DFT results

crystal	space group	functional	result	experimental value
half-Heusler ThPtSn	-	r2SCAN	theoretical density 11.55 g/cm3; formation energy with respect to competing phases -110 meV atom⁻¹; atomisation energy per atom 6.14 eV per atom	-
BiBO$_{3}$	Cc, monoclinic	r2SCAN+rVV10	theoretical density 7.04 g/cm3; formation energy with respect to competing phases 17 meV atom⁻¹; atomisation energy per atom 5.51 eV per atom	-
K2NaTlP2	Ibam	r2SCAN+rVV10	theoretical density 3.70 g/cm3; formation energy with respect to competing phases 29 meV atom⁻¹; atomisation energy per atom 2.49 eV per atom	-
LuFe$_{3}$Co$_{2}$	P6/mmm, hexagonal	PBE	theoretical density 9.06 g/cm3; atomisation energy per atom 4.93 eV per atom; DOS at the Fermi level 0.99 per eV per atom	-
CoMnF$_{6}$	R-3, rhombohedral	PBE	theoretical density 3.82 g/cm3; formation energy with respect to competing phases -44 meV atom⁻¹; atomisation energy per atom 4.13 eV per atom	-
LiBeVO$_{4}$	I2$_{1}$2$_{1}$2$_{1}$, orthorhombic	r2SCAN+U	theoretical density 3.16 g/cm3; formation energy with respect to competing phases 43 meV atom⁻¹	-
PbTh$_{2}$O$_{4}$F$_{2}$	P-3m1, trigonal	r2SCAN	theoretical density 9.26 g/cm3; formation energy with respect to competing phases 31 meV atom⁻¹; atomisation energy per atom 6.71 eV per atom	-
Ba2BiO	I4/m	PBE	theoretical density 6.09 g/cm3; atomisation energy per atom 4.14 eV per atom; DOS at the Fermi level 0.06 per eV per atom	-
RaTiS$_{3}$	Pm-3m, cubic	r2SCAN+rVV10	theoretical density 5.42 g/cm3; formation energy with respect to competing phases 61 meV atom⁻¹; atomisation energy per atom 5.07 eV per atom	-
CsFeH$_{3}$	P6$_{3}$/mmc, hexagonal	r2SCAN	theoretical density 3.94 g/cm3; formation energy with respect to competing phases 52 meV atom⁻¹; atomisation energy per atom 2.57 eV per atom; DOS at the Fermi level 0.31 per eV per atom	-
VIrSi	Pnma, orthorhombic	r2SCAN	theoretical density 10.69 g/cm3; formation energy with respect to competing phases -119 meV atom⁻¹; atomisation energy per atom 6.29 eV per atom; DOS at the Fermi level 0.07 per eV per atom	-
Li$_{2}$ReN$_{3}$	Imm2, orthorhombic	PBE	theoretical density 5.40 g/cm3; atomisation energy per atom 4.90 eV per atom	-
H$_{3}$AsO$_{4}$	P2$_{1}$, monoclinic	r2SCAN	theoretical density 2.80 g/cm3; formation energy with respect to competing phases 49 meV atom⁻¹; atomisation energy per atom 3.74 eV per atom	-
Lu$_{2}$MoO$_{6}$	C2/c, monoclinic	r2SCAN	theoretical density 8.21 g/cm3; formation energy with respect to competing phases -31 meV atom⁻¹; atomisation energy per atom 6.65 eV per atom	-
Fe2SiO4	Pnma	r2SCAN+U	theoretical density 4.37 g/cm3; formation energy with respect to competing phases -21 meV atom⁻¹	density = 4.34 g/cm³ (fayalite)
Tm$_{3}$O$_{3}$(BO$_{3}$)	P2$_{1}$/m, monoclinic	PBE	theoretical density 8.26 g/cm3	-